Computed values

r2SCAN gives CaRh6Si3Sb [P-6m2] a net magnetic moment μ of 0.00 μB per atom.
r2SCAN predicts that UMoSi [Pnma, no. 62] has a max. atomic moment of 1.48 μ_B, a μ0M of 0.39 T, a magnitude of the spin polarisation of the Fermi-level density of states of 15 % and an E(lowest non-FM order) − E(FM) of 11 meV per magnetic atom.
DD-r2SCANH with spin-orbit coupling gives Rb2ZnSnS4 [I-4] a bandgap difference (lowest direct − fundamental, DD-r2SCANH) of 0.00 eV.
r2SCAN gives Ba4Ru6O19 [I23, no. 197] a heat of formation of -1.77 eV/atom.